Computed values

We ran r²SCAN on rhombohedral Na₂Li₅Sn₄ (space group R3̄m) and found that its reflectance dip wavelength is 620 nm and its reflectance at the dip is 34 %. We ran r²SCAN on cubic ScNi₄Pt (space group F4̄3m) and found that its reflectance dip wavelength is 390 nm and its reflectance at the dip is 45 %. When tetragonal Ca₂AgZn₃Ge₄ (space group P4̄m2) is calculated with r²SCAN, the reflectance dip wavelength is 540 nm and the reflectance at the dip is 46 %. When HfTiRh2 (space group Cmcm) is calculated with r²SCAN, the reflectance dip wavelength is 420 nm and the reflectance at the dip is 42 %. We ran r²SCAN on tetragonal SrTiPt₂Zn (space group I4̄m2) and found that its reflectance dip wavelength is 540 nm and its reflectance at the dip is 41 %. We ran r²SCAN on Ho (space group R-3m) and found that its reflectance dip wavelength is 540 nm and its reflectance at the dip is 53 %. When Y5Pd2Sb (space group I4/mcm) is calculated with r²SCAN, the reflectance dip wavelength is 440 nm and the reflectance at the dip is 30 %. When trigonal Ce₂AmBi₃ (space group P3̄m1) is calculated with r2SCAN+rVV10, the reflectance dip wavelength is 460 nm and the reflectance at the dip is 35 %.